Computed values

compound & symmetry & case & theory & remark & result \\
\hline
BiTi₈O₇ & Cmmm & biaxially strained by +2.4% in the (001) plane, cell otherwise fixed & PBE & - & nearest-neighbor distance averaged over all atoms 2.098 Å; smallest first-neighbour distance of titanium 2.012 Å; longest Ti–X distance (X = first-shell neighbor) 2.115 Å \\
W₂MoN₃ & P-62c & +1% (11-20) biaxial strain & PBEsol & doubtful: the cell's symmetry or starting geometry may have kept it from a lower structure & nearest-neighbor distance averaged over all atoms 2.180 Å; smallest first-neighbour distance of nitrogen 2.172 Å; longest N–X distance (X = first-shell neighbor) 2.202 Å \\
ordered Zr₀.₅Ti₀.₅Si & P2₁/m & biaxially strained by +1% in the (010) plane, cell otherwise fixed & PBE & - & nearest-neighbor distance averaged over all atoms 2.565 Å; smallest first-neighbour distance of silicon 2.439 Å; longest Si–X distance (X = first-shell neighbor) 2.892 Å \\
Sc₂CaSi₂O₈ & P-3c1 & lattice fixed to that of CaGa₂Si₂O₈ & PBE & - & nearest-neighbor distance averaged over all atoms 1.723 Å; ⟨dNN⟩ (Sc site, 4-fold coordination) 1.970 Å \\